Calculated properties

At the v2-sregTM level, Sr$_{2}$Sc$_{2}$O$_{5}$ in P4/mmm shows a photon energy at which the absorption coefficient reaches 10 μm⁻¹ of 4.304 eV, a power reflection coefficient at 589 nm of 13.30 %, an index of refraction n for 589 nm light of 2.148, an extinction coefficient k at 589 nm of 0.000, an index of refraction n for 193 nm light of 2.274 and an extinction coefficient k at 193 nm of 1.475.
At the PET-OMat-S+D3(BJ) (machine-learned potential) level, C$_{6}$H$_{6}$N$_{2}$O$_{2}$Te in P$\bar{1}$ (at a pressure of 2 GPa) shows a minimum optical phonon frequency ω$_{min}$ at the Γ point (imaginary modes negative) of 57.78 cm-1.
According to rVV10, C$_{40}$H$_{42}$ in P$\bar{1}$ has a largest C–ligand distance in the first coordination shell of 1.508 Å.
At the MACE-MPA-0 (machine-learned potential) level, Fe$_{2}$Ni$_{9}$Si in P4/mmm shows a K$_{0}$ of 209 GPa.
At the LDA level, ZrPdHg$_{2}$ in P4/mmm shows a V/N of 18.7 Å³/atom.
At the rVV10 level, YRu$_{2}$GaC in Cmcm shows a DOS near E$_{F}$ (about ±0.2 eV) of 0.852 states/eV per atom.
According to r2SCAN, Co$_{3}$NiGe$_{4}$ in C2/m has a Debye temperature from elastic constants of 456.6 K.
According to PBEsol, Pt4CoNiCu8 in P2/m has a unit cell dimension a of 4.568 Å, a cell length b of 2.640 Å, a length of lattice vector c of 14.65 Å, a D$_{calc}$ of 13.29 g cm⁻³, a ⟨d$_{NN}$⟩ of 2.526 Å and a conventional unit-cell parameter β of 96.06 degrees.
At the HSE06 level, Li$_{2}$CdSiS$_{2}$Se$_{2}$ in Cc shows a computed band-gap energy of 3.07 eV.
At the PET-MAD-S 1.6 (machine-learned potential) level, ZrMoSn$_{2}$S$_{8}$ in C2/m (uniaxial strain ε = +2.4% along [100]) shows a V/N of 23.6 Å³/atom.
According to PET-OMat-S (machine-learned potential), Fe$_{2}$Ir in C2/m has a G$_{Hill}$ of 85.89 GPa, a Young's modulus E in the Hill approximation of 220.2 GPa, a Poisson's ratio (Voigt–Reuss–Hill average) of 0.282, a polycrystalline longitudinal sound velocity of 4.623 km s⁻¹, an isotropic aggregate V$_{S}$ of 2.547 km s⁻¹ and a Debye temperature from elastic constants of 362.2 K.
At the DD-r2SCANH level, AgInSe$_{2}$ (silver indium selenide) in P4$_{2}$/m (uniaxial strain ε = -1% along [100]) shows a computed band-gap energy of 3.94 eV. Experimentally, unstrained AgInSe2 (I-42d) has a band gap of 1.23 eV (approximate value).